1. orthorhombic CoSb2, r²SCAN meta-GGA geometry, axes labelled b, a, c from longest to shortest: LAK specific Sharvin conductance, (111) plane 0.360 ×10¹⁵ S/m²
2. CoSi2 in Fm-3m, interstitial Pt: r2SCAN + defect scattering theory (remark: not checked against measurements) residual resistivity increase per at.% of defects, dilute limit 6.80 μΩ cm per at.%